formula, symmetry, case, functional, remark, result
the aqueous reaction HF + Si(OH)(GeH3)3 → SiF(OH)(GeH3)2 + GeH4, -, "undissociated molecules at 1 mol/L in pure water, no explicit solvent", DLPNO-CCSD(T)/CBS//B3LYP-D4 plus ωB97M-V/SMD solvation, checked against only a few measurements; the continuum hydrates HF too weakly, free energy of reaction ΔG_r (T = 25 °C) -113.2 kJ mol⁻¹
gas-phase ion-pair formation e⁻ + Rh(OMe)2 → Rh(OMe)⁺ (rearranged) + OCH3⁻ + e⁻, -, -, ωB97M-V//ωB97X-D3(BJ), not checked against measurements, "E_th (thermochemical, 0 K) 8.45 eV"
amorphous 1:1:2 indium-gallium-zinc oxide, -, "O atom (neighbours Zn at 1.98 Å (which has 4 O), In at 2.13 Å (4 O), In at 2.26 Å (6 O), In at 2.34 Å (5 O); 2.13 Å from the defect) at an O vacancy holding one H (charge 0; as H on metal; the missing O was bonded to 1 In, 1 Ga and 2 Zn; nearest metals Zn at 1.9 Å, Ga at 2.0 Å, In at 2.1 Å, Zn at 2.3 Å and Zn at 3.4 Å)", LAK on r²SCAN geometries, a learned potential made the glass; it may ionize in a larger cell; this form is never the stable one in HSE06, site-projected s spin magnetisation (PAW sphere) 0.007 electrons; p-orbital spin population in the atom's PAW sphere 0.065 electrons
12.1 Cl atoms per nm² between two CsCl-type NiAl(110) crystals, -, "bottom-to-top order, close-packed directions parallel", PBEsol, the same calculation in r2SCAN missed its lab check; an idealized interface; the parted faces rebuild; a small or negative work is unsure; a lower structure may exist, W_sep at the weakest cut 0.00 J m⁻²
H-terminated Si(111) (one H per surface Si atom), -, "etch step (*Si)GeH2F + H(g) → *Si• + GeH3F(g) (H• breaking the last Ge-Si back bond, from the Ge side), in-plane cell area of 1.15 nm²", r²SCAN+rVV10, this method missed its lab check on barriers; no saddle was found; semilocal DFT tends to lower or remove radicals' barriers, "forward barrier from the starting geometry of the path 0.00 eV; maximum energy increase from any state to any later state along the reaction path, counting desorption 0.25 eV"
β-Si3N4, -, "pair made of the oxygen interstitial and the hydrogen interstitial, charge 0, spin 1/2, about C1 symmetry, nucleus: N with 3 Si at 1.74 Å, 2.53 Å from the atom with the most spin", HSE06, this charge is never the stable one, p-orbital spin population in the atom's PAW sphere 0.037 electrons
gaseous OsBr2⁺, -, "sextet, cation of: osmium dibromide", ωB97X-D3(BJ), -, zero-point energy E_ZP 0.042 eV
amorphous InGaZnO4 with a surface OH density of 6.9 nm⁻², -, "Zn atom (in C2H5Zn; bonded to C, and to 2 O of the surface) of the adsorbed product of the step O-H* + ZnEt2 → O-ZnEt* + C2H6, surface coverage 0.86 nm⁻²", r²SCAN+rVV10, "one small patch, and a learned potential made the glass; the surface is metastable, as it has a lower form; the product may have lower forms", bond length d(Zn-C) 1.93 Å; min. Zn-O bond length (to surface) 1.87 Å; longest adsorbate–surface Zn–O bond 2.12 Å; height above the topmost non-hydrogen atom of the adsorbate-free surface 1.0 Å
reaction ZnCl2(cr) = ZnCl2(g), -, "framework structure, space group P21/c, 12 formula units per primitive cell", r²SCAN+rVV10//rev-vdW-DF2, the same calculation in rev-vdW-DF2 missed its lab check on differences between like compounds, vibrationless sublimation energy Δ_subE at 0 K 155.8 kJ mol⁻¹; solid-to-gas enthalpy change at 298 K 152.3 kJ mol⁻¹
bare Ru(0001) slab, -, "N atom (bonded to N, and to Ru of the surface) of intact adsorbed N2, surface coverage 0.99 nm⁻²", r²SCAN ΔSCF on r²SCAN+rVV10 geometries, -, N 1s core-electron binding energy (CEBE) from E_F on a scale anchored to one measured line 400.33 eV
α-cristobalite SiO2(101) surface with a single-silanol density of 4.9 nm⁻², -, "reaction O-Mg(C5H5)* + H2O + H2O → O-Mg(OH)* + CpH + H2O (co-reactant's ligand exchange; following O-H* + MgCp2 → O-Mg(C5H5)* + CpH; the grafted Mg is bonded to one O and one OH of the surface), surface supercell of 1.63 nm²", r²SCAN+rVV10, this method missed its lab check on barriers, "forward reaction barrier from the adsorbed state 1.16 eV; apparent barrier referenced to separated reactants -0.88 eV; reverse reaction barrier relative to the adsorbed product state 0.82 eV; energetic span δE, max(E_j − E_i) with state j after state i, desorption included 1.96 eV"
NH3 + F → NH2 + HF reaction with all species adsorbed on Cu(111), -, -, rev-vdW-DF2, -, "length of the breaking N-H bond in the transition state 1.54 Å; H-F separation at the saddle point for the nascent bond 1.04 Å; rigid-slab imaginary frequency at the first-order saddle point, given as a positive number 145 cm-1; Bader charge on the adsorbate in the transition state (net) -0.55 e; ΔE_ZPE‡ for the forward reaction -0.10 eV"
bare W(110) slab, -, "O atom (bonded to C and Hf) of intact adsorbed Hf(OMe)4, surface coverage 0.88 nm⁻²", r²SCAN ΔSCF on r²SCAN+rVV10 geometries, not checked against measurements, "core-level O 1s binding-energy shift (relative to O bonded to C and Hf in gaseous Hf(OMe)4, after adding the adsorbate-free surface's work function) -0.54 eV; initial-state part of the O 1s shift (relative to O bonded to C and Hf in gaseous Hf(OMe)4, after adding the adsorbate-free surface's work function) 1.40 eV; final-state (screening) part of the O 1s shift (relative to O bonded to C and Hf in gaseous Hf(OMe)4, after adding the adsorbate-free surface's work function) -1.94 eV"
gaseous [ZnF2]2, -, name: zinc difluoride dimer, binary-encounter-Bethe (BEB) theory on Hartree-Fock orbitals with an ωB97M-V threshold, not checked against measurements; its ionization threshold is unsure, ⟨σ_ion v⟩ for Maxwellian electrons at kT_e = 2 eV 2.9e-17 m³/s; ⟨σ_ion v⟩ for Maxwellian electrons at kT_e = 3 eV 4.2e-16 m³/s; ⟨σ_ion v⟩ for Maxwellian electrons at kT_e = 5 eV 4.4e-15 m³/s; ⟨σ_ion v⟩ for Maxwellian electrons at kT_e = 10 eV 3.5e-14 m³/s
intermediate of the gas-phase silylation Ir(CH2CHCHCH2)Cp + SiH4 → Ir(CH2CHCHCH2)(SiH3) + CpH, -, "singlet, Ir–C not yet broken, Ir–Si already formed, no other reacting bond present", ωB97X-D3(BJ), -, relative entropy at 298 K and 1 bar (vs. separated reactants) -127.3 J/(mol K); Ir–H distance for the extra bond between the two reactants 1.58 Å; Mayer bond order (MBO) of the additional Ir–H bond linking the reactants 0.80; Hirshfeld group charge Q of the atoms originating from the first reactant 0.16 e
monoclinic HfO2, P21/c, "N on O's site next to interstitial H, charge 0, at a 3-fold site of O, C1 symmetry, local vibrational mode: the highest of 2, mainly a stretch of N-H", r2SCAN, -, mode kinetic energy fraction on the defect H 0.94; mode kinetic energy fraction on the defect N 0.06
gas-phase reaction GeMe3(OSiH3) → GeMe2(OSiH3) + Me, -, -, ωB97M-V//PBE0-D3(BJ), -, bond strength as the dissociation enthalpy at T = 298 K 337.7 kJ mol⁻¹; Gibbs energy change on reaction at 298 K and 1 bar 289 kJ mol⁻¹; Gibbs energy change on reaction at 500 K and 1 bar 256 kJ mol⁻¹; Gibbs energy change on reaction at 700 K and 1 bar 223 kJ mol⁻¹
4-layer stack of BN in Ab Bc Ab Bc stacking, -, "stacking sequence read from the bottom up, capital letters denote anions", optB86b-vdW, not checked against measurements, mean electrostatic potential at the atomic positions in layer 2 referenced to that in layer 1 (bottom layer counted first) 156.8 mV; mean electrostatic potential at the atomic positions in layer 3 referenced to that in layer 2 (bottom layer counted first) -134.1 mV; mean electrostatic potential at the atomic positions in layer 4 referenced to that in layer 3 (bottom layer counted first) 112.4 mV
4H-SiC, -, "zinc interstitial, polytype 4H, defect charge +2, defect conc. 1E20/cm3, excl. free-carrier scattering, directional avg.", r²SCAN + T-matrix and Boltzmann transport, this method missed its lab check on dopants that give free carriers; the defect's scattering is probably a little low, 200 K lattice thermal conductivity 287 W/mK; 400 K lattice thermal conductivity 128 W/mK; 600 K lattice thermal conductivity 87.9 W/mK
w-AlN, -, "chlorine incorporated on the nitrogen sublattice, charge +1, spin 1/2, about Cs symmetry, nucleus: N with 4 Al at 1.85 to 1.93 Å, 1.85 Å from the atom with the most spin, mean of 2 alike", r²SCAN on HSE06 geometries, in a test radical the isotropic part was over 25% off the all-electron value, isotropic ¹⁴N hfcc 34.7 MHz; dipolar hyperfine coupling T of ¹⁴N (A∥ = A_iso + 2T) 2.37 MHz
zinc-blende GeSi, -, "lithium interstitial, ordered structure, +1 charge state, electron-phonon scattering neglected", HSE06 (partly with r²SCAN force constants) + T-matrix and Boltzmann transport, "the same calculation in r2SCAN missed its lab check on dopants that give free carriers; the real, disordered material conducts heat much less well", "threshold defect concentration (10% decrease in lattice thermal conductivity κ_lat, 300 K) 5.2e+19 per cm³"
bixbyite In2O3, Ia-3, "Zn migration by the vacancy mechanism, path: the lowest for long-range travel, on In's site, paired with a vacancy of In, charge -4", HSE06, the pair may not be bound; a rival form or path lies close; not checked against measurements, "migration volume (positive if pressure raises the barrier) 4.1 Å3; biaxial strain sensitivity of the activation energy for migration, (001) plane, tension positive, signed minimum over orientations -119 meV/%; biaxial strain sensitivity of the activation energy for migration, (001) plane, tension positive, signed maximum over orientations 95 meV/%; minimum strain derivative of the migration barrier over orientations, uniaxial stress along [110] (tensile strain positive) -77 meV/%; (∂E_m/∂ε)_max over orientations, uniaxial stress along [110], tension positive 77 meV/%"
As dangling bond (backed by two Ga and one As) near the interface of Al2O3 on As-terminated GaAs(001), -, "1.6 Å into the GaAs from interface 2, the lower As-terminated (001) face of GaAs against Al2O3, total charge 0, reaction: As-H → bare As + H in a nearby bond", HSE06, one path at one site in one model; the bonds that change differ from those named; not checked against measurements, "reaction energy, ΔE -0.46 eV"
"Ga:Hf0.5Zr0.5O2 in the antipolar Pbca phase, 6.25 cation% Ga, with compensating V_O on 1.56% of O sites", -, "ε_xx = ε_yy = 0% referred to the polar phase's (001) plane, this phase's own lowest-energy orientation, one SQS realization, Hf15Zr15Ga2O63", PBEsol, not checked against measurements, "min(a_pc, b_pc, c_pc) 5.002 Å; intermediate pseudocubic lattice parameter 5.023 Å; longest pseudocubic lattice parameter 5.235 Å"